Simulation summary

compound; case; theory; remark; transition level above valence band of amorphous Si3N4 (+1/0) [eV]; transition level above valence band of amorphous Si3N4 (0/-1) [eV]
N vacancy–S complex in the interface region of SiO₂ on Si₃N₄; within non-crystalline SiO₂, 1.1 Å from interface no. 1; TASK; "one site in one model; a metastable level in HSE06; the same calculation in HSE06 missed its lab check"; 2.42; 2.31